DFT results

DFT-r2SCAN predicts that Ni7RhV8 (Imm2) (remark: doubtful: the cell and its end members may not have kept one structure) has a mixing enthalpy with respect to Cmmm VRh and Cmmm VNi of 12.14 meV atom⁻¹.